Computed values

According to RPBE//rev-vdW-DF2, CH3CNCH3* dissociation to CH3CNCH2* + H* on the CoSi2(110) surface exposing both Co and Si has an activation barrier from the adsorbed reactant of 1.31 eV.